crystal  symmetry  system  functional  remark  result
monoclinic HfO2  P2_1/c, monoclinic  defect pair of a substitutional yttrium impurity at the hafnium site and a lithium interstitial, charge +1, spin 1/2, about C1 symmetry, nucleus: O with 2 Hf at 2.10 to 2.23 Å and 1 Y at 2.28 Å, with the most spin  PBEsol on HSE06 geometries  a lower, rearranged state exists  ¹⁷O hyperfine coupling (Axx + Ayy + Azz)/3 -17.1 MHz; anisotropic ¹⁷O hyperfine coupling constant b (A∥ = a + 2b) -66.6 MHz; quadrupolar coupling constant χ of oxygen-17 -7.32 MHz; Voronoi spin population of the atom 0.455 electrons
baddeleyite (ZrO2)  -  defect pair of a substitutional aluminum impurity at the zirconium site and a fluorine interstitial, charge -1, spin 1/2, about C1 symmetry, nucleus: O with 3 Zr at 2.05 to 2.11 Å, 4.6 Å from the atom with the most spin  PBEsol on HSE06 geometries  this charge is never the stable one  ¹⁷O hyperfine coupling (Axx + Ayy + Azz)/3 -4.17 MHz; anisotropic ¹⁷O hyperfine coupling constant b (A∥ = a + 2b) -4.65 MHz; quadrupolar coupling constant χ of oxygen-17 -0.64 MHz; Voronoi spin population of the atom 0.029 electrons
α-Al2O3  R-3c  Ca on Al's site next to N on O's site, charge +1, spin 1/2, about C1 symmetry, nucleus: O with 4 Al at 1.82 to 2.02 Å, 2.71 Å from the atom with the most spin  r²SCAN on HSE06 geometries  this charge is never the stable one; in a test radical the isotropic part was over 25% off the all-electron value  ¹⁷O hyperfine coupling (Axx + Ayy + Azz)/3 -6.36 MHz; anisotropic ¹⁷O hyperfine coupling constant b (A∥ = a + 2b) -4.31 MHz